In₂Se in P3̄m1 was studied in r2SCAN, where its a equals 4.135 angstrom, its unit-cell parameter c equals 5.550 angstrom, its density equals 6.234 g cm⁻³ and its mean nearest-neighbour (NN) spacing equals 2.946 angstrom. Measurements on In2Se (phase not stated) find a density of 6.17 g/cm³.

PdRhBa₂ in R3m (+2.25% strain applied along the [11̄00] axis) was studied in PET-OMAD-S (machine-learned potential), where its volume equals 37.2 A^3/atom.

TaZrSi in P4/nmm was studied in optB86b-vdW, where its volume equals 18.1 A^3/atom.

YScIrZn in F-43m was studied in MACE-MPA-0 (machine-learned potential), where its enthalpy of formation equals -0.64 eV atom⁻¹.

V₃WN₄ in Pmm2 was studied in r2SCAN, where its enthalpy of formation equals -1.14 eV atom⁻¹.

Within PBEsol, ordered Ba₀.₇₅Ca₀.₂₅Te in P4/mmm is found to have a c13 of 9.83 GPa, a c33 of 81.49 GPa, a c44 of 11.82 GPa, a Poisson's ratio from the Hill-averaged bulk and shear moduli of 0.264, an isotropic aggregate V_P of 3.395 km s⁻¹ and a polycrystalline shear wave velocity of 1.921 km s⁻¹.

Ga₂CdS₄ in P4̄2m was studied in r2SCAN, where its a equals 5.223 angstrom, its unit-cell parameter c equals 5.839 angstrom, its density equals 3.963 g cm⁻³ and its mean nearest-neighbour (NN) spacing equals 2.330 angstrom. In experiments on Ga2CdS4 (defect chalcopyrite, I-4), the density is 4.03 g/cm³.

Within rMS-RPBEl, Sn3Te5Se in R3 is found to have an average DOS within approximately ±0.2 eV of the Fermi level of 0.547 states/eV per atom.

ordered ScP₀.₂₅Sb₀.₇₅ in Cmmm was studied in HSE06, where its average DOS within approximately ±0.2 eV of the Fermi level equals 0.101 states/eV per atom.

Within HSE06, CsLaSe2O8 in P-3m1 is found to have a theoretical bandgap energy of 6.20 eV.

Within rev-vdW-DF2, TiNb₃C₄ in Cmmm is found to have a volume of 10.9 A^3/atom.

GaAlAs2Sb4 in Cm was studied in HSE06, where its enthalpy of formation equals 0.02 eV atom⁻¹.

Cs₂TeBr₄I₂ in I4/mmm was studied in PBEsol, where its hole effective mass m_h* harmonically averaged over directions equals 1.088 m_e, its VRH shear modulus G equals 5.95 GPa, its isotropic Young's modulus in the Voigt–Reuss–Hill (VRH) scheme equals 15.19 GPa, its Poisson's ratio from the Hill-averaged bulk and shear moduli equals 0.277 and its isotropic aggregate V_P equals 2.040 km s⁻¹.

Au₂RbCs₃As₂ in Pm (cell parameters taken from Cs₃RbAu₂Sb₂) was studied in r2SCAN, where its lowest zone-center optical phonon frequency (negative if imaginary) equals 20.00 cm^-1.

Within MS-PBEl, Pt₂Ir₃La in P6/mmm is found to have an average DOS within approximately ±0.2 eV of the Fermi level of 0.800 states/eV per atom.

Pb₄Se₂STe in Cm was studied in HSE06, where its volume equals 29.9 A^3/atom.